Computed values

Task: estimate the r2SCAN meta-GGA result for orthorhombic CuPt2Ti (Pmmn).
Answer: nearest neighbours (Ti–Pt) 2.63 Å and nearest neighbours (Pt–Cu) 2.68 Å